Computed values

orthorhombic P₂S₃ (Pmn2₁, No. 31), ultrathin sheet, 4-layer stack by DFT (LDA) => electron affinity χ 3.78 eV
monoclinic Sn₄TiHf₇ (C2/m, No. 12) by optB88-vdW (remark: doubtful: it includes the strain energy of another functional's geometry) => formation enthalpy -0.22 eV/atom
monoclinic Zr₂Hf₃S₅Se₅ (Cm, No. 8), ultrathin sheet, layer number N = 1 by DFT (LDA) (remark: doubtful: it includes the strain energy of another functional's geometry) => formation enthalpy -1.52 eV/atom
tetragonal AlIn₂Mg₉ (P4/mmm, No. 123), neutral Mg-on-In antisite, supercell of 48 atoms by r2SCAN+rVV10+SOC => mean density of states in a window of roughly ±0.4 eV centred on EF 0.379 states/eV per atom
Zn7S4Se3 (R3), neutral Se-on-S antisite (site 1 of 2), 28-atom cell by hybrid DFT (HSE06) => average nearest-neighbor outward relaxation at the defect site 0.086 angstrom, maximum displacement of a host atom from its unrelaxed position 0.088 angstrom
trigonal WNb₃CN₃ (P3m1, No. 156) by DFT (r2SCAN) => mean density of states in a window of roughly ±0.4 eV centred on EF 0.159 states/eV per atom
monoclinic Al₇Ga₅ (C2/m, No. 12) by MACE-MPA-0 (machine-learned potential) => volume per atom 17.2 Å³/atom
In₂Y₃La, (110) slab, film thickness ca. 9 Å, Miller–Bravais indices {10-10} in the hexagonal parent, Pb substitution at the outermost In positions by DFT (PBEsol) => work function 3.49 eV
rhombohedral ZnCd₂MgS₄ (R3m, No. 160) by BLYP => calculated direct band gap 1.502 eV
tetragonal Bi₂Cu₂O₂SSe (P4mm, No. 99) by r2SCAN+rVV10 => CBM effective mass 0.26 m_e
monoclinic W₂S₃Se (Pc, No. 7), ultrathin sheet, layer number N = 1 by HSE06+D3 => avg. NN distance rNN 2.411 angstrom, distance between the outermost atomic planes 3.274 angstrom, unit cell dimension a 5.501 angstrom, unit-cell edge length b 6.350 angstrom
cubic Nb₃Ti (Fm3̄m, No. 225) by r2SCAN+SOC => mean density of states in a window of roughly ±0.2 eV centred on EF 1.711 states/eV per atom, average band velocity magnitude at EF 4.174 10⁵ m/s